{"formula": "LaRu2P2", "sg": "I4/mmm", "xc": "r²SCAN", "remark": "doubtful: it includes the strain energy of another functional's geometry", "ΔEf [eV/atom]": -1.15}
{"formula": "SnPb3Se4", "case": "2D sheet", "xc": "PBEsol", "ΔEf [eV/atom]": -0.41}
{"formula": "AlGaN2", "sg": "Cm", "xc": "r²SCAN", "remark": "doubtful: it includes the strain energy of another functional's geometry", "ΔEf [eV/atom]": -1.14}
{"formula": "NbWSn2S8", "sg": "Cm", "xc": "LDA", "remark": "doubtful: it includes the strain energy of another functional's geometry", "ΔEf [eV/atom]": -0.54}